Simulation summary

## Ti2RuSi2 in P4/mbm, (100) surface, 9.2 Å film
DFT-HSE06 results
density of states within about 0.2 eV of the Fermi energy: 0.418 states/eV per atom

## Au<sub>2</sub>GeBi<sub>2</sub> in P-1
SevenNet-l3i5 (machine-learned potential) results
G<sub>H</sub>: 8.05 GPa
Hill-averaged Young's modulus: 23.02 GPa
VRH Poisson's ratio: 0.430
aggregate compressional wave velocity V<sub>P</sub>: 2.345 km/s
transverse acoustic velocity v<sub>T</sub> in polycrystalline form: 0.823 km/s
θ<sub>D</sub> from the mean sound velocity: 95.62 K

## InPd<sub>5</sub>Ge in P4/mmm
r²SCAN-L results
density of states within about 0.4 eV of the Fermi energy: 0.379 states/eV per atom

## beta-cobalt(II) pyroarsenate, (110) slab, 14.9 Å film
HLE16 results
magnetic moment per atom: 0.55 Bohr magnetons per atom

## BaCoAuP in P4/nmm, (100) surface, 5.7 Å film
BEEF-vdW results
remark: doubtful: it includes the strain energy of another functional's geometry
surface formation energy: 0.83 J m-2

## CoHfSi in P4/nmm, (100) slab, 11.1 Å film
HISS results
calculated band-gap energy: 0.00 eV

## AgAu<sub>2</sub>Pd<sub>5</sub> in Pbam, neutral V<sub>Pd</sub> defect (site 2 of 3), 32-atom cell
DFT-HSE06 results
density of states within about 0.4 eV of the Fermi energy: 0.571 states/eV per atom

## Au<sub>2</sub>Zr, film, in (110) orientation,, about 10 Å thick
vdW-DF-cx results
density of states within about 0.2 eV of the Fermi energy: 0.494 states/eV per atom